Mo₃SSe₃Te₂, two-dimensional (2D) nanosheet, under an in-plane biaxial strain of +1% / DFT (PBEsol) / mean distance to the nearest neighbour 2.519 Å / height between the outermost atoms 3.656 Å / shortest distance from Te to its first shell of neighbours 2.693 Å / longest distance from Te to its first shell of neighbours 2.714 Å
C₂NbTi (P4/mmm), +4.5% biaxial strain in (001), no Poisson relaxation / DFT (PBEsol) / mean distance to the nearest neighbour 2.187 Å / shortest distance from C to its first shell of neighbours 2.187 Å / longest distance from C to its first shell of neighbours 2.290 Å
As₂Cd₂Sr (P3̄m1), +2.4% biaxial strain in (0001), no Poisson relaxation / DFT (PBEsol) / mean distance to the nearest neighbour 2.849 Å / shortest distance from As to its first shell of neighbours 2.760 Å / longest distance from As to its first shell of neighbours 3.204 Å
Co₂Ir (Immm), +4.5% biaxial strain in (010), no Poisson relaxation / DFT (PBE) / mean distance to the nearest neighbour 2.608 Å / shortest distance from Co to its first shell of neighbours 2.593 Å / longest distance from Co to its first shell of neighbours 2.745 Å
GaAs (gallium arsenide) (Fm3̄m), cell parameters taken from InAs / DFT (PBEsol) / mean distance to the nearest neighbour 2.825 Å / mean distance from the Ga site to its 6 nearest neighbours 2.825 Å
ordered Ga₁.₅Al₀.₅O₃ (Cm), +2% strain along the [001] axis, no transverse cell relaxation / DFT (PBEsol) / mean distance to the nearest neighbour 1.868 Å / shortest distance from Ga to its first shell of neighbours 1.842 Å / longest distance from Ga to its first shell of neighbours 2.083 Å
Sc2InN3 (C2/m), +4.5% shear strain between [001] and [010] / DFT (PBEsol) / mean distance to the nearest neighbour 2.227 Å / shortest distance from N to its first shell of neighbours 2.192 Å / longest distance from N to its first shell of neighbours 2.327 Å
α-Sn (Fd-3m), +3% uniaxial strain along [111], other dimensions held / DFT (PBEsol) / mean distance to the nearest neighbour 2.848 Å / shortest distance from Sn to its first shell of neighbours 2.848 Å / longest distance from Sn to its first shell of neighbours 2.870 Å
ordered PbS₀.₁₂₅Se₀.₈₇₅ (Amm2), +2% strain along the [100] axis, no transverse cell relaxation / rev-vdW-DF2 / mean distance to the nearest neighbour 3.039 Å / shortest distance from S to its first shell of neighbours 2.944 Å / longest distance from S to its first shell of neighbours 3.196 Å
NiSi2 (Fm-3m), +1.5% biaxial strain in the (001) plane, other dimensions held / DFT (PBE) / mean distance to the nearest neighbour 2.381 Å / shortest distance from Si to its first shell of neighbours 2.381 Å / longest distance from Si to its first shell of neighbours 2.381 Å
C₃CrTa₂ (Immm), +2% biaxial strain in (001), no Poisson relaxation / DFT (PBEsol) / mean distance to the nearest neighbour 2.174 Å / shortest distance from Ta to its first shell of neighbours 2.185 Å / longest distance from Ta to its first shell of neighbours 2.242 Å
TiSiO₄ (titanium orthosilicate) (F4̄3m), cell parameters taken from ZrSiO₄ / DFT (PBEsol) / mean distance to the nearest neighbour 1.724 Å / mean distance from the Ti site to its 4 nearest neighbours 1.881 Å
O₆Sr₂TeZn (C2/m), +1.5% biaxial strain in (001), no Poisson relaxation / DFT (PBEsol) / mean distance to the nearest neighbour 2.080 Å / shortest distance from Sr to its first shell of neighbours 2.520 Å / longest distance from Sr to its first shell of neighbours 2.643 Å
AgCuBr2 (R3m), +2.25% uniaxial strain along [0001], other dimensions held / DFT (PBE) / mean distance to the nearest neighbour 2.550 Å / shortest distance from Ag to its first shell of neighbours 2.711 Å / longest distance from Ag to its first shell of neighbours 2.746 Å
SnSiO4 (P2), +1.5% uniaxial strain along [010], other dimensions held / DFT (PBEsol) / mean distance to the nearest neighbour 1.716 Å / shortest distance from Sn to its first shell of neighbours 1.929 Å / longest distance from Sn to its first shell of neighbours 1.951 Å
InP₃Sb₂ (P6̄m2), cell parameters taken from Sb₂GaP₃ / DFT (PBE) / mean distance to the nearest neighbour 2.631 Å / mean distance from the In site to its 5 nearest neighbours 2.682 Å
HfSe₈TaZr₂ (C2/m), [001], [010] shear strain component = +1.2% / r²SCAN+D3(BJ) / mean distance to the nearest neighbour 2.645 Å / shortest distance from Zr to its first shell of neighbours 2.668 Å / longest distance from Zr to its first shell of neighbours 2.676 Å
MgSn2Cd2S5 (Imm2), +1.6% biaxial strain in the (010) plane, other dimensions held / DFT (PBEsol) / mean distance to the nearest neighbour 2.728 Å / shortest distance from S to its first shell of neighbours 2.614 Å / longest distance from S to its first shell of neighbours 2.937 Å
HfN₃NbZr (I4mm), +2% biaxial strain in (110), no Poisson relaxation / DFT (r2SCAN) / mean distance to the nearest neighbour 2.225 Å / shortest distance from Nb to its first shell of neighbours 2.255 Å / longest distance from Nb to its first shell of neighbours 2.398 Å
FeNiPtTi (Pmmm), cell parameters taken from MnFePtNi / DFT (PBE) / mean distance to the nearest neighbour 2.629 Å / mean distance from the Ti site to its 12 nearest neighbours 2.648 Å
Cs2SnBr3I3 (Fmm2), +3% shear strain between [001] and [010] / DFT (PBEsol) / mean distance to the nearest neighbour 2.995 Å / shortest distance from I to its first shell of neighbours 2.847 Å / longest distance from I to its first shell of neighbours 2.857 Å
ordered Sn₀.₅Ge₀.₁Si₀.₄ (R3m), +2% biaxial strain in (112̄0), no Poisson relaxation / DFT (PBEsol) / mean distance to the nearest neighbour 2.584 Å / shortest distance from Ge to its first shell of neighbours 2.448 Å / longest distance from Ge to its first shell of neighbours 2.568 Å
ordered Ge₀.₅Sn₀.₅Se₂, two-dimensional (2D) nanosheet / DFT (PBEsol) / mean distance to the nearest neighbour 2.591 Å / height between the outermost atoms 3.123 Å / lattice constant a 3.685 Å / lattice constant b 6.396 Å / mean distance from the Ge site to its 6 nearest neighbours 2.578 Å
Ca₂Cl₃PSn (P4/mmm), cell parameters taken from Ca₂SnPBr₃ / DFT (r2SCAN) / mean distance to the nearest neighbour 2.939 Å / mean distance from the Cl site to its 4 nearest neighbours 2.958 Å